Simulation summary

With DFT (r2SCAN), we obtain for Ba_Zr in polar orthorhombic zirconia (remark: this charge state isn't settled) a nearest-neighbour Ba–O distance, charge state +4 of 2.48 angstrom, an off-centre displacement of the Ba atom at charge +4 of 0.46 angstrom, a nearest-neighbour Ba–O distance, charge state +1 of 2.46 angstrom, an off-centre displacement of the Ba atom at charge +1 of 0.42 angstrom, a nearest-neighbour Ba–O distance, charge state -1 of 2.33 angstrom and an off-centre displacement of the Ba atom at charge -1 of 0.24 angstrom.
Calculations on Ba on In's site in bixbyite In2O3 in Ia-3 (on the 8a site with 6 O neighbours at a mean 2.18 Å) with DD-RSH-CAM yield a nearest-neighbour Ba–O distance, charge state +3 of 2.41 angstrom, an off-centre displacement of the Ba atom at charge +3 of 1.00 angstrom, a nearest-neighbour Ba–O distance, charge state +1 of 2.46 angstrom, an off-centre displacement of the Ba atom at charge +1 of 0.08 angstrom, a nearest-neighbour Ba–O distance, charge state 0 of 2.50 angstrom and an off-centre displacement of the Ba atom at charge 0 of 0.10 angstrom.